Simulation summary

- monoclinic Al7BN8 (No. 8), interstitial Cl (Cl(i)), alloy with an ordered atomic arrangement: DD-RSH-CAM (remark: the guest may have taken a host atom's site) Cl–Al nearest-neighbour bond length for charge +4 2.19 Å, Cl–Al nearest-neighbour bond length for charge +3 2.18 Å, Cl–Al nearest-neighbour bond length for charge +2 2.19 Å, Cl–Al nearest-neighbour bond length for charge +1 2.19 Å
- cubic Au2TiAl (No. 225): TASK (remark: not checked against measurements; the lattice has imaginary phonons at 295 K in one or more functionals) ballistic conductance per unit area across the (001) plane 0.526 ×10¹⁵ S/m², ballistic conductance per unit area across the (110) plane 0.546 ×10¹⁵ S/m², ballistic conductance per unit area across the (111) plane 0.584 ×10¹⁵ S/m², mean ballistic G/A, averaged over all planes 0.554 ×10¹⁵ S/m²
- substitutional fluorine impurity (F_O) in an amorphous oxide of Ga and Zn in the atomic ratio 5:1, O site, d(Ga–O) = 1.85, 1.85, 1.89 Å in the defect-free cell, E_F = E_CBM, chemical potentials from ½F2 and ½O2: DD-PBE0 (remark: a learned potential made the glass; not checked against measurements; one site in one model; a lower form of another sort isn't counted) E^f (q = +1) 1.39 eV
- bare Rh(111) surface, C atom (bonded to 3 H and O) of intact adsorbed SiMe3(OMe), coverage 1.01 × 10¹⁴ cm⁻²: RPBE ΔSCF on r2SCAN+rVV10 geometries (remark: its lab check passed, but had no case like this) C 1s binding energy (referenced to the Fermi level, calibrated to one measured line) 285.89 eV
- a-InGaZnO4 obtained at a quenching rate of 3 K ps⁻¹, O atom (neighbours Ga at 1.87 Å (which has 4 O), Zn at 1.97 Å (4 O), Zn at 2.00 Å (4 O), In at 2.20 Å (6 O)), defect-free quenched configuration #7: LAK ΔSCF on r2SCAN geometries (remark: not checked against measurements; a learned potential made the glass) ΔBE(O 1s) relative to the O mean in the defect-free film 0.31 eV
- GaN:Ge (P6_3mc, N_Ge = 9.2×10²⁰ cm⁻³, substitutional on 2.08% of the Ga sublattice), neutral dopants in a periodic supercell, undoped r2SCAN lattice parameters, without SOC: HSE06 on r2SCAN geometries (remark: not checked against measurements) host-core-aligned shift of the valence band maximum (VBM) with doping -0.039 eV, unfolded weight at the valence band edge E_v 98 %, percentage contribution of germanium to the valence band maximum (VBM) 0.2 %, shift of the conduction band minimum on doping, referenced to the host atomic cores -0.166 eV, Bloch spectral weight of the CB edge 99 %, Ge contribution to the conduction band minimum 1.6 %
- amorphous In-Zn oxide (In:Zn = 1:5), Zn atom (neighbours O at 1.92, 1.99 and 2.06 Å; nearest metal Zn at 2.99 Å; 1.9 Å from the defect) at an O vacancy (charge +1; the missing O was bonded to 4 Zn; nearest metals Zn at 1.8 Å, Zn at 1.9 Å, Zn at 2.0 Å, Zn at 2.5 Å and Zn at 3.2 Å): r²SCAN (remark: not checked against measurements; a learned potential made the glass; the isotropic part lacks core polarization; this form is never the stable one in HSE06) ⁶⁷Zn isotropic hyperfine parameter A_iso 117 MHz, principal ⁶⁷Zn HFCC (smallest in magnitude) 109 MHz, intermediate-magnitude principal value of the ⁶⁷Zn hyperfine tensor 112 MHz, largest-magnitude principal value of the ⁶⁷Zn hyperfine tensor 132 MHz
- the intermediate in the aqueous cleavage of the Si-N bond of Si(OH)3-NHSi(CH3)3 (a cluster model of SiCN) by H3PO4, 3 further explicit waters, etchant at 1 mol/L, associative path; at this point: adduct: B3LYP-D4/C-PCM distance between the central Si and the leaving N 1.947 Å
- CO* on Pt(111), supercell area of 1.29 nm²: harmonic free energies on optB88-vdW//rev-vdW-DF2 (remark: rough, and ignores reactions) θ_eq at 200 °C and 10 Pa CO 9.3 per nm², θ_eq at 300 °C and 10 Pa CO 7.0 per nm², θ_eq at 400 °C and 10 Pa CO 4.7 per nm²
- gaseous SbCl2Br, name: bromodichloroantimony: ωB97M-V without VV10//ωB97X-D3(BJ) (remark: not checked against measurements) electronic contribution to the mean static polarizability 13.6 Å^3
- hydroxylated monoclinic HfO2(-111), with 2.3 terminal OH and 2.3 bridging OH per nm², O atom (bonded to C, and to Hf of the surface; one of 2 alike) of intact adsorbed tricarbonyl(2,3-dimethylbutadiene)ruthenium, coverage 0.76 per nm²: r2SCAN ΔSCF on r2SCAN+rVV10 geometries (remark: its lab check passed, but had no case like this) O 1s binding energy (referenced to the vacuum level of the adsorbate-free surface, calibrated to one measured line) 539.19 eV, O 1s core-level shift with respect to the substrate line 3.99 eV, initial-state contribution to the O 1s core-level shift relative to the substrate peak 3.31 eV, O 1s XPS shift due to final-state effects, measured from the substrate's own peak 0.68 eV
- fragmentation of adsorbed SiH4 into adsorbed SiH3 and one hydrogen adatom on the Si-terminated (111) face of C54 TiSi2 precovered with chlorine at an areal density of 7.3 atoms/nm², supercell area of 1.36 nm²: r2SCAN+rVV10//rev-vdW-DF2 (remark: the same calculation in rev-vdW-DF2 missed its lab check on clean surfaces' barriers; the layer has a lower arrangement that the search missed; the surface itself rearranges; counts from the reactant's rearranged layer; the top may be too high, as its layer is in a higher form than the reactant's; may include a further rebuilding of the surface; any barrier to entering the layer is left out) transition-state energy relative to the gas-phase reactant 0.34 eV